DFT results

## ordered Sn0.25Ge0.75Se0.75Te0.25 (space group Pm), (001) in-plane biaxial strain of -3%
LDA results
computed band gap: 0.00 eV

## CrAl5 (space group P6322)
MACE-MPA-0 (machine-learned potential) results
remark: without LO-TO splitting
top optical phonon: 301 cm⁻¹

## ordered WS1.5Te0.5 (space group Pmc2_1), uniaxial [100] strain of -1.2%
PBE+D3(BJ) results
computed smallest direct gap: 1.204 eV

## CCa2LaP (space group P4mm), (001) in-plane biaxial strain of +0.75%
r²SCAN results
lattice constant a: 4.650 Å
lattice constant c: 5.965 Å
density: 3.374 g/cm³
mean distance to the nearest neighbour: 2.491 Å
shortest distance from La to its first shell of neighbours: 2.249 Å
longest distance from La to its first shell of neighbours: 2.249 Å

## CuFe5Se6 (space group R-3), (0001) in-plane biaxial strain of +1.5%
GGA-PBEsol results
density of states within about 0.4 eV of the Fermi level: 0.994 states/eV per atom
spin polarisation near the Fermi level: -39.80 %
largest spin moment on one atom: 2.580 μB

## Co6Mg4O13 (space group Fmm2)
PBE+U results
volume: 13.5 Å³ per atom

## NiO10P2Pt2 (space group P2_1/c)
PBE+U results
volume: 11.8 Å³ per atom

## Ba2O6SSr (space group Fm-3m)
PET-MAD-S 1.6 (machine-learned potential) results
volume: 13.6 Å³ per atom

## PbSeSnTe (space group P4/mmm), (001) in-plane biaxial strain of +2.4%
PET-OMat-S (machine-learned potential) results
energy relative to the unstrained cell: 11.72 meV/atom
mean in-plane stress, positive in tension: 2.314 GPa

## CoTaW (space group P3m1)
GGA-PBEsol results
remark: doubtful: it includes the strain energy of another functional's geometry
energy of formation: 0.30 eV per atom

## ordered CdS0.5Se0.5 (space group P4/mmm)
GGA-PBEsol results
volume: 21.1 Å³ per atom

## L10 iron palladium, 5 GPa
GGA-PBE results
volume: 13.5 Å³ per atom